First-principles data

crystal, symmetry, system, theory, remark, result
rhombohedral AuInO₂, "R-3m, no. 166", n-type conduction, HSE06 + spin-orbit coupling, -, Seebeck coefficient at 300 K (doping 1e+18 per cm³) -387 μV/K; Seebeck coefficient at 300 K (doping 1e+19 per cm³) -198 μV/K; Seebeck coefficient at 300 K (doping 1e+20 per cm³) -61 μV/K
Mg3Sn2O7, Cmc21, electrons, HSE06 + spin-orbit coupling, -, Seebeck coefficient at 300 K (doping 1e+18 per cm³) -348 μV/K; Seebeck coefficient at 300 K (doping 1e+19 per cm³) -164 μV/K; Seebeck coefficient at 300 K (doping 1e+20 per cm³) -46 μV/K
tetragonal Hf₂RuPdSb₂, "I-42d, no. 122", holes, r²SCAN + spin-orbit coupling, "The undoped crystal's own electrons and holes change the coefficient by 10 μV/K or more up to 10¹⁸ per cm³ at 900 K, and the second set's often at heavier doping and lower temperature too. Those values hang on the gap, and on giving electrons and holes the same relaxation time. HSE06 gives these bands a gap of 1.12 eV", Seebeck coefficient at 300 K (doping 1e+18 per cm³) 567 μV/K; Seebeck coefficient at 300 K (doping 1e+19 per cm³) 370 μV/K; Seebeck coefficient at 300 K (doping 1e+20 per cm³) 185 μV/K; Seebeck coefficient at 300 K (doping 1e+21 per cm³) 64 μV/K
monoclinic Ba₂Cu₂ZrS₅, "C2/m, no. 12", n-type conduction, r²SCAN + spin-orbit coupling, "The undoped crystal's own electrons and holes change the coefficient by 10 μV/K or more up to 10¹⁹ per cm³ at 600 K and up to 10²⁰ at 900 K, and the second set's often at heavier doping and lower temperature too. Those values hang on the gap, and on giving electrons and holes the same relaxation time. r2SCAN usually makes a gap too narrow. HSE06 gives these bands a gap of 0.95 eV", Seebeck coefficient at 300 K (doping 1e+18 per cm³) -472 μV/K; Seebeck coefficient at 300 K (doping 1e+19 per cm³) -280 μV/K; Seebeck coefficient at 300 K (doping 1e+20 per cm³) -122 μV/K; Seebeck coefficient at 300 K (doping 1e+21 per cm³) -35 μV/K